[HSE] Ti2VO5 (C2/c): cell volume per atom = 10.6 A^3/atom